First-principles data

Al2S2Te [I41md]
functional: PET-OMat-S (machine-learned potential)
ΔHf: -0.88 eV per atom

AsSbSiZn [I2_12_12_1], periodic 1/1 multilayer
functional: DFT (PBEsol)
ΔHf: -0.02 eV per atom

MnP-type iridium monosilicide [Pnma]
functional: SG4
ΔHf: -0.77 eV per atom
observed: formation enthalpy = -134 kJ/mol (298 K)

PdCuIn2Bi [P3m1]
functional: HSE06 hybrid DFT
remark: doubtful: it includes the strain energy of another functional's geometry
ΔHf: -0.22 eV per atom

AuRhS2 [P2/c]
functional: DFT-LDA
remark: doubtful: it includes the strain energy of another functional's geometry
ΔHf: -0.44 eV per atom

GeHfRu [Pnma]
functional: HSE06 hybrid DFT
ΔHf: -0.88 eV per atom

GaLiNiRu [F-43m]
functional: SevenNet-l3i5 (machine-learned potential)
ΔHf: -0.17 eV per atom

NbPt3 [I4/mmm]
functional: r2SCAN meta-GGA
ΔHf: -0.71 eV per atom

ζ′-Au5Sn
functional: DFT-LDA
remark: doubtful: it includes the strain energy of another functional's geometry
ΔHf: -0.04 eV per atom
observed: formation enthalpy = -34.8 kJ/mol (ζ′, hcp)

CuGa2Hf2ZnZr2 [R3m], periodic 4/4 multilayer
functional: r2SCAN meta-GGA
ΔHf: -0.35 eV per atom

Mn4Fe2AlGa [Pmmm], 1 + 1 superlattice
functional: PET-OMat-S (machine-learned potential)
ΔHf: -0.11 eV per atom

B2CoSc [Amm2]
functional: RPA@r2SCAN
remark: doubtful: it includes the strain energy of another functional's geometry
ΔHf: -0.26 eV per atom

AgIn4Ni [P4/nbm], periodic 1/1 multilayer
functional: DFT-LDA
remark: doubtful: it includes the strain energy of another functional's geometry
ΔHf: -0.08 eV per atom

BrPbSeTl [R3m]
functional: rev-vdW-DF2
ΔHf: -0.75 eV per atom

Au2InSn [P-3m1], periodic 2/2 multilayer
functional: r2SCAN meta-GGA
ΔHf: -0.22 eV per atom

Ca2GaPd2 [Fdd2]
functional: DFT (PBEsol)
ΔHf: -0.75 eV per atom

TaMoS3Se [Pmc21]
functional: r2SCAN+rVV10
ΔHf: -1.08 eV per atom

ordered CaMg2Se1.5S1.5 [P2/m], periodic 1/1 multilayer
functional: DFT (PBEsol)
ΔHf: -1.59 eV per atom

NbW3 [Immm]
functional: RPA@r2SCAN
ΔHf: -0.04 eV per atom

Ca2Co2SnSi [P4mm], 1 + 1 superlattice
functional: DFT-LDA
remark: doubtful: it includes the strain energy of another functional's geometry
ΔHf: -0.49 eV per atom

Ba3PtPd4Au4 [P2], 2 + 2 superlattice
functional: PET-OMat-S (machine-learned potential)
ΔHf: -0.58 eV per atom

ordered Hf0.5Ti0.5In0.5Al0.25Ga0.25 [Pmm2], periodic 2/2 multilayer
functional: HSE06 hybrid DFT
ΔHf: -0.34 eV per atom

MnNiSe2 [P-4m2]
functional: RPA@r2SCAN
ΔHf: -0.33 eV per atom

AlPd2Ti [P6_3/mmc]
functional: TPSS
remark: doubtful: it includes the strain energy of another functional's geometry
ΔHf: -0.64 eV per atom

chromium diarsenide [P6_3/mmc]
functional: MACE-MPA-0 (machine-learned potential)
remark: doubtful: it relaxed to a cell whose proportions differ from the given one's by over 8%
ΔHf: 0.03 eV per atom

Fe2IrRhTi4 [P4/mmm], periodic 1/1 multilayer
functional: DFT (PBEsol)
ΔHf: -0.63 eV per atom

ordered Ga0.5Al0.5O [R-3m]
functional: RPA@r2SCAN
ΔHf: -2.45 eV per atom

NbNiPd [Pmmm], 1 + 1 superlattice
functional: MS-PBEl
remark: doubtful: it includes the strain energy of another functional's geometry
ΔHf: -0.33 eV per atom

ordered Ag2SiTe0.5S0.5Se2 [Cm], periodic 1/1 multilayer
functional: SevenNet-0+D3(BJ) (machine-learned potential)
ΔHf: -0.23 eV per atom

MoRh2Ta [P4/mmm], periodic 3/3 multilayer
functional: r2SCAN meta-GGA
ΔHf: -0.32 eV per atom

Ge4La2NiPt [C2/m], periodic 2/2 multilayer
functional: DFT (PBEsol)
ΔHf: -0.90 eV per atom

CHfNTi [C2/m]
functional: DFT (PBEsol)
ΔHf: -1.44 eV per atom